Calculations on a Mo atom (bonded to O and 4 Cl, and to O of the surface) of intact adsorbed MoOCl4 on clean (-111)-oriented monoclinic HfO$_2$ surface (adsorbate coverage of 0.76 per nm²) with PBEsol ΔSCF on r2SCAN+rVV10 geometries (remark: not checked against measurements; less sure, as electrons probably drifted into a level that the hole pulls down; less sure for a transition metal in a compound) yield a Mo 3d5/2 core-level shift relative to Mo bonded to O and 4 Cl in gas-phase MoOCl$_4$ of -2.19 eV.